Calculated properties

Formula	Symmetry	System	Method	Remark	Result
corundum (Al<sub>2</sub>O<sub>3</sub>)	-	vacancy on the Al sublattice (VAl), charge +2, spin 3/2, about C1 symmetry, nucleus: O with 4 Al at 1.88 to 2.04 Å, 5.12 Å from the atom with the most spin	DFT-HSE06	a lower, rearranged state exists; the state is in doubt	Fermi contact hyperfine coupling a<sub>iso</sub> of ¹⁷O -9.54 MHz; ¹⁷O anisotropic hfi parameter (A∥ − a)/2 -10.4 MHz; spin-up minus spin-down electron count in the atom's Voronoi cell 0.180 electrons; PAW-sphere s spin population of the atom 0.005 electrons; local p-channel spin population (PAW-sphere projection) 0.159 electrons
o-HfO<sub>2</sub>	Pca2<sub>1</sub>	Al-on-Hf substitution (AlHf), charge 0, spin 1/2, about C1 symmetry, nucleus: O with 1 Al at 1.98 Å and 2 Hf at 2.04 to 2.15 Å, 2.45 Å from the atom with the most spin	DFT-HSE06	a lower, rearranged state exists; the electron may be partly the host's own	Fermi contact hyperfine coupling a<sub>iso</sub> of ¹⁷O -20.3 MHz; ¹⁷O anisotropic hfi parameter (A∥ − a)/2 -17.9 MHz; C<sub>Q</sub>(¹⁷O) -1.46 MHz; EFG asymmetry (V<sub>xx</sub> − V<sub>yy</sub>)/V<sub>zz</sub> 0.50; spin-up minus spin-down electron count in the atom's Voronoi cell 0.103 electrons; PAW-sphere s spin population of the atom 0.003 electrons
α-quartz SiO<sub>2</sub>	-	B-on-Si substitution complexed with an As-on-Si substitution (BSi–AsSi), charge +1, spin 1/2, about C1 symmetry, nucleus: O with 1 B at 1.45 Å and 1 Si at 1.65 Å, 2.2 Å from the atom with the most spin	DFT-HSE06	HSE06, which gave the structure, may spread the hole too far	Fermi contact hyperfine coupling a<sub>iso</sub> of ¹⁷O -30.8 MHz; ¹⁷O anisotropic hfi parameter (A∥ − a)/2 -64.2 MHz; C<sub>Q</sub>(¹⁷O) 8.43 MHz; EFG asymmetry (V<sub>xx</sub> − V<sub>yy</sub>)/V<sub>zz</sub> 0.39; spin-up minus spin-down electron count in the atom's Voronoi cell 0.384 electrons; PAW-sphere s spin population of the atom 0.007 electrons
InGaZnO<sub>4</sub> (indium gallium zinc oxide)	P2/m	F interstitial defect (F<sub>i</sub>), Ga and Zn ordered in rows, charge 0, spin 1/2, about Cs symmetry, nucleus: O with 1 Ga at 1.90 Å and 2 Zn at 1.99 Å, 2.22 Å from the atom with the most spin	DD-PBE0 on HSE06 geometries	-	Fermi contact hyperfine coupling a<sub>iso</sub> of ¹⁷O -65.2 MHz; ¹⁷O anisotropic hfi parameter (A∥ − a)/2 -66.7 MHz; C<sub>Q</sub>(¹⁷O) -5.20 MHz; spin-up minus spin-down electron count in the atom's Voronoi cell 0.400 electrons